- Mg1 O3 Sn1 (Cmcm, orthorhombic): rigid-ion Morse (force field) average volume per atom 11.0 A^3/atom
- Se4 W1 Zr1 (Cm, monoclinic): r2SCAN+D3(BJ) average volume per atom 22.5 A^3/atom